Simulation summary

When F on O's site next to Si on Y's site in cubic Y2O3 [Ia-3] (charge -2, on the Y site with 6 O at 2.25 to 2.33 Å, atom: F with 3 Y at 2.19 to 2.39 Å and 4 O at 2.69 to 2.76 Å, part of the defect) is calculated with HSE06 ΔSCF on r2SCAN geometries (remark: such values missed their lab check, which had only other elements), the ΔE_B(F 1s) relative to F_O (q = +1) is -2.13 eV. We ran ωB97M-V/SMD//B3LYP-D4 on H₂O₂/HCl oxidation of the Ge-H bond in the SiGe cluster model Ge(SiH₃)₃-H, in water (3 extra waters included explicitly, relative to the preassociated etchant at 1 M, single-step oxidation path) (remark: this method missed its lab check; ωB97M-V's barriers for Ge and SiGe are far above those from measured etch rates) and found that its overall free-energy barrier ΔG‡ (25 °C, largest climb from the reactants or any earlier minimum) is 125.2 kJ mol⁻¹ and its log₁₀(k_TST/s⁻¹) per bond (25 °C, [preassociated etchant] = 1 M) is -9.1. We ran rev-vdW-DF2//r2SCAN+rVV10 on the reaction 1/2 Cl2(g) → Cl(surface) on Au(111) surface carrying 4.6 adsorbed chlorine atoms per nm², with no termination before adsorption (0.87 nm² slab cell) (remark: r2SCAN+rVV10 missed its lab check) and found that its average reaction energy from zero to this coverage is -1.02 eV and its ΔE_r averaged over the coverage interval starting at 3.4 nm⁻² and ending at this coverage is -1.00 eV. When the band of the rock of CH3 bonded to Si (mixed with the motion of the slab's own bonds; the 3rd highest in wavenumber of 3 such; one mode per cell) at the reacting site before the step O-SiMe3* + AlCl3 → O-AlCl2* + SiMe3Cl (earlier: SiMe3(NMe2) binds at O-H and loses NMe2 as HNMe2) on (101) surface of α-cristobalite SiO₂ with 4.9 Q³ silanols/nm² (1.6 nm² per periodic cell) is calculated with r2SCAN+rVV10 (remark: less sure, as it couples to atoms that were held), the participation of the named motion in the band is 77 %. When the band of the O-C stretch of CH3 bonded to O (mixed with the rock of CH3 bonded to O; one mode per cell) at the reacting site after the step Si-H* + Hf(MeCp)2Me(OMe) → Si-Hf(MeCp)2(OMe)* + CH4 on H-terminated Si(100)-(2×1) (one H per dimer atom) (1.2 nm² per periodic cell) is calculated with r2SCAN+rVV10 (remark: the product may have lower forms), the average bond length for the stretching mode is 1.391 Å, the k_∥ (Cartesian, interatomic, along the bond) is 23.0 eV/Å² and the participation of the named motion in the band is 50 %. We ran transition-state theory with Eckart tunneling on PW6B95-D3(BJ)//ωB97X-D3(BJ) on gas-phase ligand exchange between TaH(CH₃)₂Cl₂ and AlH₃ to form TaH₂(CH₃)Cl₂ and AlH₂(CH₃) (remark: not checked against measurements; overstated, as the saddle lies below the reactants) and found that its common logarithm of the high-pressure limiting rate coefficient in cm³ molecule⁻¹ s⁻¹ at 100 °C is -9.6, its common logarithm of the high-pressure limiting rate coefficient in cm³ molecule⁻¹ s⁻¹ at 200 °C is -10.1, its common logarithm of the high-pressure limiting rate coefficient in cm³ molecule⁻¹ s⁻¹ at 300 °C is -10.7 and its common logarithm of the high-pressure limiting rate coefficient in cm³ molecule⁻¹ s⁻¹ at 400 °C is -11.1. When the reaction Ni(CH3CH(CH3)NCHCHNC(CH3)CH3)(iPr-dad)* → Ni(iPr-dad)* + CH3CH(CH3)NCHCHNC(CH3)CH3* on Ni/Si-terminated NiSi(010) (axes b < a < c) (iPr-dad: 1,4-diisopropyl-1,4-diazabutadiene) is calculated with harmonic transition-state theory on optB88-vdW//rev-vdW-DF2 (remark: the same calculation in rev-vdW-DF2 missed its lab check on barriers), the log10 of the forward rate coefficient in s⁻¹ at 200 °C is 10.2, the log10 of the forward rate coefficient in s⁻¹ at 300 °C is 10.7 and the log10 of the forward rate coefficient in s⁻¹ at 400 °C is 11.1. When a single Cu adatom on Al(111) with Ag in a quarter of its top layer is calculated with DFT (PBEsol) (remark: the same calculation in r2SCAN+rVV10 missed its lab check on metal adatoms; the added element's arrangement is assumed), the energy of adsorption from the free atom (negative for stable adsorption) is -3.046 eV. We ran hybrid DFT (HSE06) on the Sn_Ga–N_O center in monoclinic gallium oxide (global-minimum configuration found for each charge state) (remark: not checked against measurements) and found that its V_rel (q = 0) is 8.9 Å3, its strain derivative of the formation energy in charge state 0 under tensile biaxial strain in the (001) plane is -151 meV/% and its strain derivative of the defect formation energy under uniaxial tension along [100], charge state 0 is -40 meV/%. When polar orthorhombic (Pca21) Hf0.5Zr0.5O2 with Ca on 3.12% of the cation sites and Ta on 6.25% of the cation sites (stress-free, one quasi-random Zr15Hf14Ta2CaO64 cell, uniform polarization reversal with the polar and spacer layers swapping roles) is calculated with DFT (r2SCAN) (remark: the same calculation in r2SCAN+rVV10 missed its lab check; another path to the same state is lower; real films switch at far lower fields), the intrinsic E_c from the steepest slope of the path (forward) is 12.1 MV/cm and the backward intrinsic coercive field (maximum-slope estimate from the switching path) is 14.0 MV/cm. When an O vacancy close to the o-Hf₀.₅Zr₀.₅O₂(100)/a-Al₂O₃ heterointerface (3.3 Å into the orthorhombic Hf₀.₅Zr₀.₅O₂ layer from interface 1, coordinated by 1 Hf plus 2 Zr) is calculated with hybrid DFT (HSE06) (remark: one site in one model; this method missed its lab check; includes rebonding), the ΔQ (0/-2) is 10.1 amu^½ Å. We ran PBEsol on HSE06 geometries on the Si_B–Be_B center in hexagonal boron nitride (at the measured lattice, charge +1, spin 1/2, about C1 symmetry, nucleus: Be with 3 N at 1.55 to 1.58 Å, part of the defect, 1.58 Å from the atom with the most spin) and found that its isotropic hyperfine coupling constant for ⁹Be is 2.17 MHz, its dipolar hyperfine coupling constant T of ⁹Be (A∥ = a_iso + 2T) is -0.58 MHz, its ⁹Be nuclear quadrupolar coupling constant C_Q is 2.33 MHz and its N↑ − N↓ in the atom's Voronoi cell is 0.000 electrons. When a Ga atom (neighbours O at 1.85, 1.85, 1.86 and 1.92 Å; nearest metal Ga at 3.00 Å; 2.15 Å from the defect) at an O vacancy with one H 2.3 Å away (charge 0; as H on metal; the missing O was bonded to 3 Ga; the metals nearest to the vacant site are Ga at 1.8 Å, Ga at 2.0 Å, Ga at 2.2 Å, Ga at 3.1 Å and Zn at 3.4 Å) in a-Ga-Zn-O (cation ratio Ga:Zn = 5:1) is calculated with HSE06 on r2SCAN geometries (remark: not checked against measurements; a learned potential made the glass; this method's Ga and In couplings were 30 to 70% too small in two measured radicals; the isotropic part lacks core polarization; this form is never the stable one in HSE06), the Ga-69 isotropic HFCC is 31.4 MHz, the ⁶⁹Ga principal hyperfine coupling (smallest in magnitude) is 20.1 MHz, the gallium-69 principal hyperfine parameter A of intermediate magnitude is 23.6 MHz and the principal ⁶⁹Ga HFCC (largest in magnitude) is 50.6 MHz. We ran rev-vdW-DF2 on solid Zn(C11H11N2)2 (C11H11N2 has SMILES Cc1cc(C)c(-c2ccccn2)[n-]1) (molecular crystal, space group P1̄, Z = 4 in the primitive cell) and found that its mean Zn-N bond length is 2.007 Å, its minimum intermolecular C–H distance is 2.53 Å, its shortest intermolecular hydrogen–hydrogen contact distance is 2.05 Å, its minimum intermolecular N–H distance is 2.59 Å and its minimum intermolecular Zn–C distance is 4.06 Å. We ran PBEsol on r2SCAN+rVV10 geometries on perovskite CaTiO3 with 4 Na for Ca and 4 Nb for Ti in 8 formula units (one quasi-random cell, stress-free, space group P1, pseudocubic axes a ≤ b ≤ c) (remark: not checked against measurements) and found that its average a-axis dynamical effective charge of oxygen is -3.11 e, its avg. O Born effective charge (BEC, bb component) is -3.04 e and its mean Born effective charge Z*_cc of O is -2.99 e. When Y_Si in orthorhombic silicon carbodiimide nitride (Si₂CN₄) [Aea2] is calculated with hybrid DFT (HSE06), the minimum Y–N interatomic distance in charge state +3 is 2.30 Å, the off-center displacement of Y (charge state +3) is 2.03 Å, the minimum Y–N interatomic distance in charge state 0 is 2.18 Å, the off-center displacement of Y (charge state 0) is 0.95 Å, the minimum Y–N interatomic distance in charge state -1 is 2.18 Å and the off-center displacement of Y (charge state -1) is 0.63 Å. We ran PBE0-D3(BJ)//ωB97X-D3(BJ) on the gas-phase protolytic release of cyclopentadiene from CpRh(butadiene) by HBr, leaving Rh(CH₂CHCHCH₂)Br (remark: the same calculation in ωB97M-V missed its lab check on transition metals' reaction enthalpies) and found that its Δ_rH(298 K) is 73.7 kJ mol⁻¹. When the reaction Si-O + H2 → Si-H + H-O of one molecule with one Si-O bond in MgSiO₃ in the amorphous state (at a 1.63 Å scissile bond chosen as representative, where the attacked silicon has 4 O ligands and the leaving oxygen binds 1 Si and 2 Mg at 117° and 125° to the bond) is calculated with transition-state theory on r2SCAN+rVV10 (remark: not checked against measurements; a learned potential made the glass; other bonds change too; may be several orders of magnitude too high; the search is unsure in glasses with a metal; the highest of 3 saddles; rough, as the saddle's unstable mode wasn't resolved; a higher saddle may lie on the way; no tunnelling or back reaction), the log10 per-bond rate (s⁻¹, equilibrated with 1 bar of gas, 25 °C) is -37.1. When P on Si's site next to interstitial O in beta-Si3N4 [P63/m] (net spin 1 μB at charge -2 and 0 μB at charge -3, in a metastable form at charge -2) is calculated with hybrid DFT (HSE06) (remark: it has rearranged away from the named sites; one charge is never the lowest (negative U); such energies were too low in their lab check), the vertical emission energy for radiative electron capture at charge state -2 is 1.23 eV, the vertical photoionisation energy for electron release from charge state -3 is 3.73 eV, the vertical luminescence energy for valence-band hole capture, initial defect charge -3 is 2.04 eV and the vertical photoionization energy for hole emission from charge state -2 is 4.54 eV. We ran hybrid DFT (HSE06) on the Ti_Hf–Sr_Hf center in o-hafnium oxide [Pca2₁] (global-minimum configuration found for each charge state) (remark: the pair may not be bound; the supercell may bias an open shell's anisotropy; not checked against measurements) and found that its formation energy change ΔE_form at the VBM for defect charge -4 and a -1.5% hydrostatic change in cell volume is 415 meV, its formation energy change ΔE_form at the VBM for defect charge -4 and a +1.5% hydrostatic change in cell volume is -395 meV, its strain-induced shift in formation energy under -2% in-plane biaxial strain on (001), q = -4, E_F = E_VBM is 497 meV, its strain-induced shift in formation energy under +2% in-plane biaxial strain on (001), q = -4, E_F = E_VBM is -603 meV, its change in defect formation energy at -1% strain under uniaxial stress along [100], charge state -4, Fermi level at the VBM is 20 meV and its change in defect formation energy at +1% strain under uniaxial stress along [100], charge state -4, Fermi level at the VBM is -25 meV. When Ge randomly substituted for Ta in cubic tantalum (Ta) [Im3̄m] (c = 3.0/100 per lattice site) is calculated with DFT (PBEsol), the typical nearest-neighbour Ge–Ge separation is 4.76 Å, the typical nearest-neighbor distance from Ge to Ta is 2.80 Å and the typical nearest-neighbour Ta–Ta separation is 2.81 Å. We ran TASK on Zn_Al near the a-Al₂O₃/a-InGa₃Zn₂O₈ interface (site in the amorphous Al₂O₃ film, 0.2 Å off interface 2, CN = 4 (O)) (remark: one site in one model; shallow levels aren't counted) and found that its stable defect charge at E_F − E_V = 0, with E_V that of a-InGa₃Zn₂O₈ is 1 e and its stable charge state at the CBM of amorphous InGa₃Zn₂O₈ is -1 e. When Si₃H₈* dissociation to SiH₃SiH₂SiH₂* + H* on the (112) face of Si-terminated tetragonal WSi₂ carrying 4.8 CH₃ per nm² (slab cell with a surface area of 1.24 nm²) is calculated with rev-vdW-DF2, the r(Si···H) of the scissile bond in the transition structure is 1.57 Å, the magnitude of the TS imaginary frequency with the slab atoms held fixed is 14 cm-1, the Bader charge on the adsorbate in the transition state (net) is -0.01 e and the ZPE correction to the forward barrier is -0.02 eV. We ran DFT (PBEsol) on v_Ca-mediated Be_Ca diffusion in cubic calcium fluoride (CaF₂) [Fm3̄m] (path: the lowest for long-range travel, charge -2) (remark: not checked against measurements) and found that its migration energy barrier is 1.60 eV, its volume of migration, defined as +∂E_m/∂p is 8.9 Å3, its lowest slope of migration energy vs. tensile biaxial strain in the (001) plane among hop orientations is -160 meV/%, its highest slope of migration energy vs. tensile biaxial strain in the (001) plane among hop orientations is 23 meV/%, its lower limit over orientations of the slope of hopping barrier versus tensile strain, uniaxial loading along [110] is -68 meV/% and its upper limit over orientations of the slope of hopping barrier versus tensile strain, uniaxial loading along [110] is 59 meV/%. We ran RPBE//rev-vdW-DF2 on the reaction Mo((CH3)3CN)2(N(CH3)2)2* → Mo((CH3)3CN)2(CH3NCH2)(N(CH3)2)* + H* on Mo(321) precovered with 1.8 (CH3)3CN per nm² (1.67 nm² cell) and found that its TS energy vs. gas-phase reactant is 2.41 eV. When tetragonal titanium aluminide (TiAl) [P4/mmm] (L1_0 phase under (001) equibiaxial tension with the out-of-plane stress relaxed) is calculated with RPBE, the in-plane Cauchy stress (σ_1 + σ_2)/2 under 0.8% biaxial strain is 1.33 GPa, the in-plane Cauchy stress (σ_1 + σ_2)/2 under 2% biaxial strain is 3.10 GPa, the in-plane Cauchy stress (σ_1 + σ_2)/2 under 4% biaxial strain is 5.29 GPa and the in-plane Cauchy stress (σ_1 + σ_2)/2 under 6% biaxial strain is 7.12 GPa. We ran r2SCAN+rVV10//rev-vdW-DF2 on the reaction Ni(dmap)2* → Ni(dmap)* + dmap* on Al/Ni-terminated NiAl(110) precovered with 4.9 C2H5 per nm² (1.64 nm² cell, dmap: 1-dimethylamino-2-propoxide) (remark: the same calculation in rev-vdW-DF2 missed its lab check on clean surfaces' barriers; the layer rearranges into a higher form than its reference, and a lower one may exist; the saddle is mainly another motion than the bond's breaking; DFT didn't follow the whole path) and found that its E_TS − E_IS, with the adsorbed reactant as initial state is 0.68 eV. When the N_O–F_O center in monoclinic zirconia (charge +1, spin 1/2, on the O site with 3 Zr at a mean 2.09 Å and the O site with 3 Zr at a mean 2.09 Å, about C1 symmetry, nucleus: F with 3 Zr at 2.17 to 2.35 Å, part of the defect, 2.6 Å from the atom with the most spin) is calculated with DD-PBE0 on HSE06 geometries (remark: this charge is never the stable one), the Fermi contact hyperfine constant for ¹⁹F is -7.25 MHz, the anisotropic ¹⁹F hyperfine constant b (A∥ = a + 2b) is -2.62 MHz and the N↑ − N↓ in the atom's Voronoi cell is 0.000 electrons. When Al substitution for Ta at the (112̄1) TB in WC-type TaN (0.66 nm² per solute atom) is calculated with DFT (PBEsol) (remark: not checked against measurements), the effect of solute on work of separation, per solute atom, Rice-Wang (positive = cohesion-enhancing, negative = embrittling), ground-state solute site on either fracture surface is -2.19 eV. When individual Nb atom on a free-standing 1H-WS₂ monolayer in which O occupies one S site of the upper S plane (at the saddle point for penetration through the sheet) is calculated with r2SCAN+rVV10, the shortest Nb-W distance is 2.53 Å and the E_def of the sheet is 8.58 eV. When an O atom (bonded to 3 In and 1 Zn; 2.81 Å from the defect) at an O vacancy holding one H (charge +1; as H on metal; the missing O was bonded to 3 In and 1 Ga; nearest metals Ga at 1.8 Å, In at 2.2 Å, In at 2.5 Å, In at 2.8 Å and In at 3.6 Å) in amorphous 10:1:1 indium-gallium-zinc oxide is calculated with HSE06 on r2SCAN geometries (remark: such values missed their lab check; a learned potential made the glass; the structure isn't a minimum in HSE06), the electric quadrupole coupling constant C_Q of the O-17 nucleus is 1.40 MHz. When F-43m AlSb containing 5.4×10²⁰ cm⁻³ of Cd_Al defects (3.12% of Al sites) (neutral dopant repeated periodically, cell clamped at the dopant-free r2SCAN+rVV10 lattice, SO coupling ignored) is calculated with DFT (r2SCAN) (remark: the same calculation in HSE06 missed its lab check), the calculated E_g(charged) − E_g(neutral) for the undoped host with as many holes in jellium is 0.017 eV, the optical mass m_opt with the acceptors replaced by host atoms and jellium at the same hole count is 0.419 m₀ and the bare plasma energy of the undoped host with the same number of holes in jellium is 1.33 eV.